the study of a defect (r2SCAN, against HSE06's band edges) predicts that interstitial hydrogen in Cu2Li2SiTe4 (Pnma, #62) has a formation energy of the defect with the Fermi level at mid-gap, under growth conditions that favour it of 1.38 eV.

the study of a defect (r2SCAN+rVV10, against HSE06's band edges) predicts that interstitial hydrogen in BeCN2 (Cmc2_1, #36) has a formation energy of the defect with the Fermi level at mid-gap, under growth conditions that favour it of 0.55 eV.

the study of a defect (r2SCAN, against HSE06's band edges, with one trapped carrier's self-interaction removed) predicts that Cd on In's site in AgInSi2O6 (C2/c) has a formation energy of the defect with the Fermi level at mid-gap, under growth conditions that favour it of 0.15 eV.

the study of a defect (r2SCAN, against HSE06's band edges) gives interstitial hydrogen in bixbyite In2O3 a formation energy of the defect with the Fermi level at mid-gap, under growth conditions that favour it of -0.50 eV.

the study of a defect (r2SCAN+rVV10, against HSE06's band edges) predicts that zinc on the gallium site in Ag2Ga2AlO6H (P2_1/m, #11) has a formation energy of the defect with the Fermi level at mid-gap, under growth conditions that favour it of 0.74 eV.

the study of a defect (r2SCAN, against HSE06's band edges) predicts that Na on Sr's site in SrNb2O4 (Pbcm) has a formation energy of the defect with the Fermi level at mid-gap, under growth conditions that favour it of -0.86 eV.

the study of a defect (r2SCAN+rVV10, against HSE06's band edges) gives palladium on the silver site in ScAg3Sb2S6 (R3, #146) a formation energy of the defect with the Fermi level at mid-gap, under growth conditions that favour it of 0.47 eV.

the study of a defect (r2SCAN+rVV10, against HSE06's band edges) gives antimony on the sulfur site in Ga4In4Zn5S17 (I-4, #82) a formation energy of the defect with the Fermi level at mid-gap, under growth conditions that favour it of 1.30 eV.

the study of a defect (r2SCAN+rVV10, against HSE06's band edges) gives interstitial hydrogen in Be5Cu9AgSi5Te20 (I-4, #82) a formation energy of the defect with the Fermi level at mid-gap, under growth conditions that favour it of 1.55 eV.

the study of a defect (r2SCAN, against HSE06's band edges, with one trapped carrier's self-interaction removed) predicts that potassium on the barium site in ZrPtBa3Se2S4 (Cc, #9) has a formation energy of the defect with the Fermi level at mid-gap, under growth conditions that favour it of 0.07 eV.

the study of a defect (r2SCAN+rVV10, against HSE06's band edges) predicts that interstitial hydrogen in Be4CdTe5 (P-4m2, #115) has a formation energy of the defect with the Fermi level at mid-gap, under growth conditions that favour it of 1.43 eV.

the study of a defect (r2SCAN, against HSE06's band edges) gives interstitial fluorine in NbAlBaRaO6 (F-43m, #216) a formation energy of the defect with the Fermi level at mid-gap, under growth conditions that favour it of 3.98 eV and a mid-gap formation enthalpy ΔHf of the F interstitial (Δμ_F = 0 relative to the element) of 0.05 eV.